{"formula": "a-InGaZnO4 at a low density of 5.53 g/cm³", "case": "O atom (bonded to 2 In and 1 Ga at 1.91 to 2.13 Å), defect-free, melt-quenched sample 6", "xc": "LAK on r²SCAN geometries", "remark": "such values missed their lab check; a learned potential made the glass", "quadrupole coupling C_Q of ¹⁷O [MHz]": 4.50}